Calculated properties

When the sodium silver lithium selenide Na₃AgLi₄Se₄ [P-43m, No. 215] is calculated with PET-OMat-S (machine-learned potential), the compression modulus is 32 GPa.
We ran MACE-MPA-0 (machine-learned potential) on the Hf-Co-Au-Sn compound Hf₂CoAuSn₂ [R3m, No. 160] and found that its compression modulus is 128 GPa.
We ran MACE-MPA-0 (machine-learned potential) on the aluminum indium gallium antimonide AlIn₃Ga₄Sb₈ [Cm, No. 8] and found that its compression modulus is 45 GPa.
When Na₆AsPS₈ [P-4, No. 81] is calculated with PBEsol (remark: doubtful: the cell is unstable against strain in DFT), the compression modulus is 26 GPa.
We ran rigid-ion Morse (force field) on SnGeSi₄O₁₂ [C2, No. 5] and found that its compression modulus is 30 GPa.
When MnFe2Ni2 [I4mm] is calculated with MACE-MPA-0 (machine-learned potential), the compression modulus is 129 GPa.
We ran PBE on the zirconium molybdenum nitride ZrMoN₂ [P-6m2, No. 187] and found that its compression modulus is 279 GPa.
We ran Stillinger-Weber (force field) on Zn₃CdTe₂Se₂ [Fmm2, No. 42] and found that its compression modulus is 64 GPa.
When the V-Mo-Co compound VMoCo₄ [C2/m, No. 12] is calculated with PET-OMat-S (machine-learned potential), the compression modulus is 204 GPa.
When disilicon dinitride oxide [Cmc2₁, No. 36] is calculated with PBE, the compression modulus is 131 GPa.
When NbVN2 [P3m1] is calculated with PBEsol, the compression modulus is 246 GPa.
We ran MACE-MPA-0+D3(BJ) (machine-learned potential) on LaBiScAlO6 [R3] and found that its compression modulus is 145 GPa.
When the molybdenum tungsten oxide MoW₂O₉ [Cmmm, No. 65] is calculated with PBE+U, the compression modulus is 170 GPa.
When the indium gallium selenide In₅GaSe₆ [Cm, No. 8] is calculated with PET-OMAD-S+D3(BJ) (machine-learned potential), the compression modulus is 36 GPa.
We ran PBE+D4 on NaCl-type cesium bromide and found that its compression modulus is 12 GPa. Measurements on CsBr (cubic, Pm-3m) find a bulk modulus of 16 GPa (293 K, polycrystalline average calculated from single-crystal elastic data).
When TaNbP2 [Pmm2] is calculated with MACE-MPA-0 (machine-learned potential), the compression modulus is 209 GPa.
We ran Stillinger-Weber (force field) on Cd₂HgS₂Se [P3m1, No. 156] and found that its compression modulus is 61 GPa.
We ran PBEsol on the indium gallium antimonide In₂GaSb₃ [P3m1, No. 156] and found that its compression modulus is 45 GPa.
When the strontium zirconium titanium oxide Sr₂ZrTiO₆ [Fm-3m, No. 225] is calculated with PBE, the compression modulus is 162 GPa.
We ran PBE+D3(BJ) on SnPtS₂Se₂ [Pm, No. 6] and found that its compression modulus is 46 GPa.
We ran SevenNet-0 (machine-learned potential) on Ti2Mo2CN [Imm2] and found that its compression modulus is 207 GPa.
When the Sc-Co-Sn compound ScCoSn [Fmmm, No. 69] is calculated with PBEsol, the compression modulus is 111 GPa.
We ran PBE on the yttrium scandium aluminum nitride YSc₂AlN₄ [P2/m, No. 10] and found that its compression modulus is 187 GPa.
We ran PBE on TaPb₂SiGe₄ [P-42m, No. 111] and found that its compression modulus is 51 GPa.